Calculated properties

PBEsol ΔSCF on r2SCAN+rVV10 geometries run on surface-hydroxylated (0001) α-Al2O3 (areal density of bridging OH = 15.3 nm⁻²), N atom (in C9H17N2Zr; bonded to 2 C and Zr; one of 2 alike) of the adsorbed product of the step O-H* + ZrCp(NMe2)3 → O-Zr(C5H5)(NMe2)2* + HNMe2, 0.73 nm⁻² coverage (remark: not checked against measurements; the product may have lower forms) finished: shift in N 1s binding energy from N bonded to 2 C and Zr in gas-phase ZrCp(NMe2)3 (mean over 3 atoms) = -1.59 eV